DFT results

## Al(CH<sub>3</sub>)<sub>3</sub>Br(ads) → Al(CH<sub>3</sub>)<sub>3</sub>(ads) + Br(ads) on the Mo(110) surface
harmonic transition-state theory on r2SCAN+rVV10//rev-vdW-DF2 results
remark: the same calculation in rev-vdW-DF2 missed its lab check on barriers; an adsorbate has partly split; a pose with a barely broken bond is lower; the path may rise further; only an estimate, as no saddle converged; further bonds break past the saddle
log10 of the forward rate coefficient in s⁻¹ at 200 °C: 12.0
log10 of the forward rate coefficient in s⁻¹ at 300 °C: 12.0
log10 of the forward rate coefficient in s⁻¹ at 400 °C: 12.0

## step in which adsorbed Ir(CH<sub>2</sub>CHCH<sub>2</sub>)<sub>2</sub> and adsorbed H react to give adsorbed Ir(CH<sub>2</sub>CHCH<sub>2</sub>) and adsorbed CH<sub>3</sub>CHCH<sub>2</sub> on Ir(111)
harmonic transition-state theory on rev-vdW-DF2 results
remark: this method missed its lab check on barriers; the barrier may be far too high, as the path may not begin at the reactant's lowest pose
log10 of the forward rate constant in site⁻¹ s⁻¹ at 200 °C and unit coverages: 0.3
log10 of the forward rate constant in site⁻¹ s⁻¹ at 300 °C and unit coverages: 2.5
log10 of the forward rate constant in site⁻¹ s⁻¹ at 400 °C and unit coverages: 4.1
base-10 logarithm of the per-site reverse rate constant in s⁻¹ at 300 °C and unit coverages: 4.1

## the reaction SiH3OC(CH3)(CHC(CH3)(O))* → SiH2OC(CH3)(CHC(CH3)(O))* + H* on Si-terminated NiSi2(111)
harmonic transition-state theory on r2SCAN+rVV10//rev-vdW-DF2 results
remark: the same calculation in rev-vdW-DF2 missed its lab check on barriers; a lower, chelated state may have been missed
log10 of the forward rate coefficient in s⁻¹ at 200 °C: 4.8
log10 of the forward rate coefficient in s⁻¹ at 300 °C: 6.1
log10 of the forward rate coefficient in s⁻¹ at 400 °C: 7.0

## step in which surface-bound Al(CH<sub>3</sub>CH(CH<sub>2</sub>)CH<sub>3</sub>)3 and ScBr<sub>3</sub> react to leave Al(CH<sub>3</sub>CH(CH<sub>2</sub>)CH<sub>3</sub>)3Br and ScBr<sub>2</sub> bound to the (111) face of Al<sub>3</sub>Sc terminated by aluminum and scandium
harmonic transition-state theory on r2SCAN+rVV10//rev-vdW-DF2 results
remark: the same calculation in rev-vdW-DF2 missed its lab check on barriers; no saddle was found on the path
log10 of the forward rate constant in site⁻¹ s⁻¹ at 200 °C and unit coverages: 0.1
log10 of the forward rate constant in site⁻¹ s⁻¹ at 300 °C and unit coverages: 2.6
log10 of the forward rate constant in site⁻¹ s⁻¹ at 400 °C and unit coverages: 4.4
base-10 logarithm of the per-site reverse rate constant in s⁻¹ at 300 °C and unit coverages: 11.8

## scission of chemisorbed RuCl(CO)<sub>2</sub> into adsorbed Ru(CO)<sub>2</sub> and adsorbed Cl on CsCl-type RuSi(110) with Ru/Si termination
harmonic transition-state theory on rev-vdW-DF2 results
remark: this method missed its lab check on barriers; the saddle is mainly another motion than the bond's breaking
log10 of the forward rate coefficient in s⁻¹ at 200 °C: 9.3
log10 of the forward rate coefficient in s⁻¹ at 300 °C: 9.9
log10 of the forward rate coefficient in s⁻¹ at 400 °C: 10.4
base-10 logarithm of the per-site reverse rate constant in s⁻¹ at 300 °C and unit coverages: 12.0

## the reaction Mo(HBr)(NH)Br2* → Mo(NH)Br2* + HBr* on Mo/N-terminated β-Mo2N(001)
harmonic transition-state theory on rev-vdW-DF2 results
remark: this method missed its lab check on barriers; the saddle has no imaginary mode on a rigid slab
log10 of the forward rate coefficient in s⁻¹ at 200 °C: 11.1
log10 of the forward rate coefficient in s⁻¹ at 300 °C: 11.3
log10 of the forward rate coefficient in s⁻¹ at 400 °C: 11.5
base-10 logarithm of the per-site reverse rate constant in s⁻¹ at 300 °C and unit coverages: 10.1

## *CH<sub>3</sub>Br → *CH<sub>3</sub> + *Br on Al<sub>3</sub>Ti(110) (Al-terminated)
harmonic transition-state theory on optB88-vdW//rev-vdW-DF2 results
remark: the same calculation in rev-vdW-DF2 missed its lab check on barriers
log10 of the forward rate coefficient in s⁻¹ at 200 °C: 6.8
log10 of the forward rate coefficient in s⁻¹ at 300 °C: 7.8
log10 of the forward rate coefficient in s⁻¹ at 400 °C: 8.5
base-10 logarithm of the per-site reverse rate constant in s⁻¹ at 300 °C and unit coverages: -5.5
log10 of the reactive uptake coefficient per gas-surface collision at T = 300 °C: -3.7

## CH<sub>3</sub>O(ads) → HCHO(ads) + H(ads) on Al-terminated θ-phase CuAl<sub>2</sub>(001)
harmonic transition-state theory on r2SCAN+rVV10//rev-vdW-DF2 results
remark: the same calculation in rev-vdW-DF2 missed its lab check on barriers
log10 of the forward rate coefficient in s⁻¹ at 200 °C: -3.7
log10 of the forward rate coefficient in s⁻¹ at 300 °C: -1.0
log10 of the forward rate coefficient in s⁻¹ at 400 °C: 0.8
base-10 logarithm of the per-site reverse rate constant in s⁻¹ at 300 °C and unit coverages: 1.4

## the reaction CH2NH* → CHNH* + H* on Co/Si-terminated CoSi2(110)
harmonic transition-state theory on r2SCAN+rVV10//rev-vdW-DF2 results
remark: the same calculation in rev-vdW-DF2 missed its lab check on barriers
log10 of the forward rate coefficient in s⁻¹ at 200 °C: 8.0
log10 of the forward rate coefficient in s⁻¹ at 300 °C: 8.8
log10 of the forward rate coefficient in s⁻¹ at 400 °C: 9.4
base-10 logarithm of the per-site reverse rate constant in s⁻¹ at 300 °C and unit coverages: 9.6
log10 of the reactive uptake coefficient per gas-surface collision at T = 300 °C: 0.0

## Si<sub>2</sub>H<sub>6</sub>* → SiH<sub>3</sub>SiH<sub>2</sub>* + H* on Si-terminated tetragonal MoSi<sub>2</sub>(112) with 16.9 preadsorbed Si atoms/nm², 1.24 nm² of surface per periodic cell
harmonic transition-state theory on rev-vdW-DF2 results
remark: this method missed its lab check on clean surfaces' barriers; the surface itself rearranges; the layer rearranges into a lower form than its reference; the layer has a lower arrangement that the search missed; counts from the reactant's rearranged layer
log10 of the forward rate coefficient in s⁻¹ at 200 °C: 9.2
log10 of the forward rate coefficient in s⁻¹ at 300 °C: 9.7
log10 of the forward rate coefficient in s⁻¹ at 400 °C: 10.1
base-10 logarithm of the per-site reverse rate constant in s⁻¹ at 300 °C and unit coverages: -0.9

## H elimination from cyclo[CCCH<sub>2</sub>CHCHCHCHCH]* to give cyclo[CCCHCHCHCHCHCH]* + H* on the Si-terminated (011) face of IrSi (b < a < c)
harmonic transition-state theory on r2SCAN+rVV10//rev-vdW-DF2 results
remark: the same calculation in rev-vdW-DF2 missed its lab check on barriers; the barrier may be far too high, as the path may not begin at the reactant's lowest pose
log10 of the forward rate coefficient in s⁻¹ at 200 °C: -0.6
log10 of the forward rate coefficient in s⁻¹ at 300 °C: 1.9
log10 of the forward rate coefficient in s⁻¹ at 400 °C: 3.7
base-10 logarithm of the per-site reverse rate constant in s⁻¹ at 300 °C and unit coverages: 3.5

## surface reaction Co(CH<sub>2</sub>CHCH<sub>2</sub>)(CO)<sub>3</sub>_ads → Co(CH<sub>2</sub>CHCH)(CO)<sub>3</sub>_ads + H_ads on CoSi(100), Co/Si termination
harmonic transition-state theory on RPBE//rev-vdW-DF2 results
log10 of the forward rate coefficient in s⁻¹ at 200 °C: 11.9
log10 of the forward rate coefficient in s⁻¹ at 300 °C: 12.3
log10 of the forward rate coefficient in s⁻¹ at 400 °C: 12.5
base-10 logarithm of the per-site reverse rate constant in s⁻¹ at 300 °C and unit coverages: 9.5
log10 of the reactive uptake coefficient per gas-surface collision at T = 300 °C: -6.2